Simulation summary

Compound, System, Theory, Remark, net spin magnetization summed over all Na sites [electrons], net spin magnetization summed over all Pt sites [electrons], net spin magnetization summed over all Si sites [electrons]
c-elemental silicon, "Naᵢ-Pt_Si complex, charge state 0, total spin 1/2, approximate point group C1", HSE06, the ground state is unsure, 0.01, 0.21, 0.78